Simulation summary

## trigonal InGeSe₃ (space group P-31m, #162), calculated at 300 K
r²SCAN+rVV10 results
50% thermal conductivity accumulation frequency at 100 nm grain size: 43 cm⁻¹
90% thermal conductivity accumulation frequency at 100 nm grain size: 84 cm⁻¹

## orthorhombic CuSeO₄ (cupric selenate) (space group Pnma, #62), calculated at 600 K
r²SCAN results
50% thermal conductivity accumulation frequency at 100 nm grain size: 62 cm⁻¹
90% thermal conductivity accumulation frequency at 100 nm grain size: 261 cm⁻¹

## tetragonal NiRhTaO₆ (space group P4₂nm, #102), calculated at 300 K
r²SCAN+U results
50% thermal conductivity accumulation frequency at 100 nm grain size: 90 cm⁻¹
90% thermal conductivity accumulation frequency at 100 nm grain size: 253 cm⁻¹

## orthorhombic La₂OS₂ (space group Pnma, #62), calculated at 300 K
r²SCAN results
50% thermal conductivity accumulation frequency at 100 nm grain size: 58 cm⁻¹
90% thermal conductivity accumulation frequency at 100 nm grain size: 151 cm⁻¹